DFT results

DFT-PBEsol gives the (001) facet of NaIn2I3 (Immm) (21.5 Å film) a theoretical smallest valence-to-conduction band gap at the same k-point of 1.514 eV. SOGGA gives the (110) facet of Sn5S6 (C2/m) (11.8 Å film) (remark: doubtful: it includes the strain energy of another functional's geometry) a surface formation energy of 0.15 J m-2. DFT-HSE06 gives a neutral gold antisite on the platinum site in PtAu (P63/mmc) (48-atom cell, Pt-rich) (remark: doubtful: it includes the strain energy of another functional's geometry) a formation enthalpy of -0.06 eV. HISS predicts that the (001) facet of NiBiSe (P213) (12.3 Å film) has a DOS near E_F (about ±0.2 eV) of 0.282 states/eV per atom.